Calculated properties

| crystal | space group | functional | electron effective mass [m_0] |
|---|---|---|---|
| monoclinic Nb2Co2O7 | C2/m, no. 12 | r2SCAN+U | 2.30 |
| Ba3MgU2O9 | P-3m1 | r2SCAN+U | 4.80 |
| MgTi2O2(PO4)2 | P21/c | DFT (r2SCAN) | 5.80 |
| monoclinic Ta2MnZnO8 | C2, no. 5 | r2SCAN+U | 15.00 |
| Ra3Yb4O9 | R32 | DFT (r2SCAN) | 49.00 |
| Pb2TeSe | R-3m | r2SCAN+rVV10 | 0.17 |
| monoclinic Pa2TlK3Te6 | C2/m, no. 12 | r2SCAN+rVV10 | 15.00 |
| K2PtCl6-type ZrTl2Cl6 | - | r2SCAN+rVV10 | 2.20 |
| monoclinic Ti2LaKO6 | C2/c, no. 15 | DFT (r2SCAN) | 5.80 |
| monoclinic AlGaCu2Se2S2 | C2, no. 5 | DFT (r2SCAN) | 0.19 |
| trigonal SrCaO2H2Br2 | P3m1, no. 156 | DFT (r2SCAN) | 0.37 |
| orthorhombic HgLiI | Cmcm, no. 63 | r2SCAN+rVV10 | 0.64 |
| orthorhombic MnLaBaO4 | Pnma, no. 62 | r2SCAN+U | 16.00 |
| Ca2HfSnN4 | P2/m | DFT (r2SCAN) | 0.42 |
| monoclinic Zn2CaK2O4 | C2/m, no. 12 | DFT (r2SCAN) | 0.40 |
| triclinic AgP15 | P-1, no. 2 | r2SCAN+rVV10 | 0.90 |
| monoclinic NiTaCs2Se4 | C2/c, no. 15 | r2SCAN+rVV10 | 17.00 |
| triclinic CuBiRbBr6 | P1, no. 1 | r2SCAN+rVV10 | 22.00 |
| monoclinic C5H6AgNO3 | P21/c, no. 14 | r2SCAN+rVV10 | 3.70 |
| monoclinic SiH3F | P21/c, no. 14 | r2SCAN+rVV10 | 0.82 |
| LiScTiO4 | Imma | DFT (r2SCAN) | 1.20 |
| orthorhombic SnScF5 | Immm, no. 71 | DFT (r2SCAN) | 0.94 |
| rhombohedral Fe2Ra3O8 | R-3m, no. 166 | r2SCAN+U | 2.80 |
| monoclinic C7H18N2O6 | P21, no. 4 | r2SCAN+rVV10 | 44.00 |
| triclinic WCl4 | P-1, no. 2 | r2SCAN+U+rVV10 | 4.00 |
| triclinic MnMgB2O5 | P-1, no. 2 | r2SCAN+U | 0.50 |
| monoclinic NbFeRbSe3 | P21/m, no. 11 | DFT (r2SCAN) | 0.97 |
| trigonal BiSrSbO6 | P-31c, no. 163 | DFT (r2SCAN) | 0.51 |
| K3TaSe2S2 | Fmm2 | r2SCAN+rVV10 | 1.20 |
| trigonal WNb2Se4S2 | P3m1, no. 156 | hybrid DFT (HSE06) | 1.70 |
| monoclinic VSn2F6 | C2/m, no. 12 | r2SCAN+U+rVV10 | 0.85 |
| Sr3CoNbO7 | P1 | r2SCAN+U | 0.46 |